{"formula": "4H-SiC", "sg": "P63mc", "case": "Sc on Si's site next to vanadium (V, which isn't a vacancy) on Si's site, 4H polytype, charge +1, spin 1/2, on the quasi-cubic site of Si and the quasi-cubic site of Si, about C1 symmetry, nucleus: Sc with 5 C at 2.08 to 2.94 Å, part of the defect, 2.17 Å from the atom with the most spin", "xc": "hybrid DFT (HSE06)", "remark": "transition-metal guests' couplings missed their lab check", "weakest principal component of the scandium-45 hyperfine interaction [MHz]": 43.4, "principal ⁴⁵Sc hyperfine coupling constant (second largest in magnitude) [MHz]": 46.0, "largest-magnitude principal ⁴⁵Sc HFCC [MHz]": 134, "core contribution to the ⁴⁵Sc Fermi contact term [MHz]": -14.7}